Computed values

With r²SCAN on r²SCAN+rVV10 geometries, we obtain for the reaction Si-O + HF → Si-F + H-O of one molecule with one Si-O bond in amorphous-phase Al2SiO5 (at one 1.58 Å bond chosen for a low-energy saddle point, where the Si under attack has 4 O neighbours and the leaving O has 1 Si and 1 Al, its other bond lying at 142° to this one) (remark: the same calculation in r2SCAN+rVV10 missed its lab check on reaction energies; a learned potential made the glass; other bonds change too; the search is unsure in glasses with a metal; the attacked bond doesn't fully break) a reaction energy ΔE referenced to the isolated molecule and the bare glass, negative if favorable of -0.36 eV. With RPBE//rev-vdW-DF2, we obtain for bond scission in adsorbed C2H5 yielding C2H4* + H* on the Ni/Si termination of NiSi(010) (Miller indices for b < a < c) (remark: not checked against measurements) a reaction energy with each species adsorbed separately of -0.22 eV. With optB88-vdW//rev-vdW-DF2, we obtain for N2H4* → NH2NH* + H* on Rh(111) already carrying 2.0 × 10¹⁴ CH2CHCH2/cm² (surface cell area 1.01 nm²) (remark: not checked against measurements) a reaction energy with each species adsorbed separately of -0.37 eV. With r²SCAN+rVV10//rev-vdW-DF2, we obtain for the surface step BH3* + F* → BH2* + HF* on an Mo(110) slab carrying 7.1 preadsorbed F atoms per nm² (surface cell area 1.12 nm²) (remark: not checked against measurements; the layer rearranges into a higher form than its reference, and a lower one may exist; an adsorbed state may be short-lived) a reaction energy with each species adsorbed separately of 0.94 eV. Calculations on the reaction SiH2CH3* → SiH2* + CH3* (decomposition of an adsorbed fragment; the group's CH3 moves to a surface Si atom that is three or more bonds from its site, and its Si atom bonds to a surface Ge atom that is two bonds from its site) at the two atoms of one dimer (Si-SiH2CH3 and Si-H) on otherwise adsorbate-free Si0.5Ge0.5(001) 2×1 surface, epitaxially strained to Si (−2.0%) (2.36 nm² surface cell) with r²SCAN+rVV10 (remark: not checked against measurements; a state with two lone dangling bonds may have a lower, spin-polarized form; one random arrangement of the alloy) yield a reaction energy (negative = exothermic) of -0.30 eV. Calculations on the reaction Si-O + HF → Si-F + H-O of one molecule with one Si-O bond in amorphous Si36F8O68 representing fluorosilicate glass (SiOF) with 7 at.% F (breaking one 1.63 Å bond, chosen for its low saddle-point energy, between an attacked Si with 4 O ligands and a leaving O linking 2 Si at an angle of 132°) with PBE0-D3(BJ) on r²SCAN+rVV10 geometries (remark: the same calculation in r2SCAN+rVV10 missed its lab check on reaction energies; the glass is a bond-switching model) yield a reaction energy ΔE referenced to the isolated molecule and the bare glass, negative if favorable of 0.20 eV. Calculations on the reaction H* + H* → H2(g) (recombinative desorption) at neighbouring atoms of two dimers in one row (Si-H and Si-H) on H-covered Si(001)-2×1, with one Ga atom as the first atom's partner in its dimer (no H on Ga, 2.36 nm² cell) with HSE06-D3(BJ)//r²SCAN+rVV10 (remark: not checked against measurements) yield an E_rxn to fully separated products of 2.30 eV, a reaction energy to the adsorbed products, before desorption of 2.22 eV and an energy required to desorb the gaseous product of 0.07 eV. Calculations on loss of one Cl atom from adsorbed SiBr3Cl to the surface, forming SiBr3* and Cl*, on Si-terminated TiSi2 (C54) (111) with rev-vdW-DF2 (remark: not checked against measurements) yield a reaction energy with each species adsorbed separately of -0.89 eV. With RPBE//r²SCAN+rVV10, we obtain for the etch step *WCl + *Cl → WCl2(g) (the W is an adatom, and takes Cl from the terrace) on W(110) whose terrace holds 0.9 Cl atoms per nm² (1.13 nm² surface cell) (remark: not checked against measurements; the open-shell product is less sure) a ΔE to the separated products of 5.62 eV and an E_des(product) of 5.57 eV. Calculations on cleavage of the Al–CH3CH(CH2)CH3 bond in adsorbed Al(CH3CH(CH2)CH3)Cl2, yielding AlCl2* + CH3CH(CH2)CH3*, on Al/Co-terminated CoAl(110) with optB88-vdW//rev-vdW-DF2 (remark: this method puts whole depositions too far uphill) yield a reaction energy with each species adsorbed separately of -0.04 eV. With RPBE//rev-vdW-DF2, we obtain for the reaction CH3CH2CH2CH3* → CH3CH2CH2CH2* + H* on Si-terminated Mo3Si(110) (remark: not checked against measurements) a reaction energy with each species adsorbed separately of 0.44 eV. With rev-vdW-DF2, we obtain for the CH3CHCH2* → CH3CCH2* + H* step on the Ni-terminated δ-Ni2Si(100) slab (axes b < a < c) (remark: not checked against measurements) a reaction energy with each species adsorbed separately of 0.60 eV. Calculations on the reaction CHC* → CH* + C* on Al/Ir-terminated IrAl(110) with RPBE//rev-vdW-DF2 (remark: not checked against measurements) yield a reaction energy with each species adsorbed separately of 1.08 eV. Calculations on the formation of CH2CCH2* and C* from CH2C(C)CH2* on the Mo/N-terminated (001) facet of β-phase Mo2N with rev-vdW-DF2 (remark: not checked against measurements) yield a reaction energy with each species adsorbed separately of -0.33 eV. Calculations on the reaction SiMe3(NHSiMe3) → SiMe3* + NHSiMe3* (SiMe3(NHSiMe3) = hexamethyldisilazane) on clean Cu(111) surface (0.88 nm² supercell) with RPBE//r²SCAN+rVV10 (remark: not checked against measurements) yield a reaction energy with the products still adsorbed, referenced to the separated reactants of 1.84 eV. Calculations on AlF_ads → Al_ads + F_ads on the (111) surface of iridium with RPBE//rev-vdW-DF2 (remark: this method puts whole depositions too far uphill) yield a reaction energy with each species adsorbed separately of 2.55 eV.